Simulation summary

Within r²SCAN, Ag3Au8In2 (Cmmm) is found to have a maximum ρλ over the transport axes of 15.2 ×10⁻¹⁶ Ω m².

Ag2Au3Sb (Cmmm) was studied in r²SCAN, where its maximum ρλ over the transport axes equals 14.9 ×10⁻¹⁶ Ω m².

Within r²SCAN, AgZn2Ga8 (P-1) is found to have a maximum ρλ over the transport axes of 13.5 ×10⁻¹⁶ Ω m².

Within r²SCAN, Ca2Ni4AlSi3 (P-4m2) is found to have a maximum ρλ over the transport axes of 18.6 ×10⁻¹⁶ Ω m².

Within r²SCAN, Ta5Co (Cmmm) is found to have a maximum ρλ over the transport axes of 10.2 ×10⁻¹⁶ Ω m² and a spin polarization of the current of -10 %.

Within r²SCAN, Ca3Zn8In (R3m) is found to have a maximum ρλ over the transport axes of 19.5 ×10⁻¹⁶ Ω m².

Y2PtZn2 (C2/m) was studied in r²SCAN, where its maximum ρλ over the transport axes equals 27.6 ×10⁻¹⁶ Ω m².

Within r²SCAN, Mg2Au8Sn (Immm) is found to have a maximum ρλ over the transport axes of 19.2 ×10⁻¹⁶ Ω m².

Hf6MnPt2 (Amm2) was studied in r²SCAN, where its maximum ρλ over the transport axes equals 39.5 ×10⁻¹⁶ Ω m² and its spin polarization of the current equals 11 %.

ScMn2B2 (I4/mmm) was studied in r²SCAN, where its maximum ρλ over the transport axes equals 37.2 ×10⁻¹⁶ Ω m².

La3Ir7Ga2 (R-3m) was studied in r²SCAN, where its maximum ρλ over the transport axes equals 31.3 ×10⁻¹⁶ Ω m².

YCm4N5 (I4/m) was studied in r²SCAN, where its maximum ρλ over the transport axes equals 88.9 ×10⁻¹⁶ Ω m² and its spin polarization of the current equals 91 %.

Within r2SCAN+rVV10, Sn4As3Se (Cmmm) is found to have a maximum ρλ over the transport axes of 12.6 ×10⁻¹⁶ Ω m².

Zr2Ta3Ge4 (P2_1/c) was studied in r²SCAN, where its maximum ρλ over the transport axes equals 25.1 ×10⁻¹⁶ Ω m².

Within r²SCAN, La2AuIn7 (P4mm) is found to have a maximum ρλ over the transport axes of 72.1 ×10⁻¹⁶ Ω m².

Within r²SCAN, La2In (Pnma) is found to have a maximum ρλ over the transport axes of 34.9 ×10⁻¹⁶ Ω m² and a spin polarization of the current of 28 %.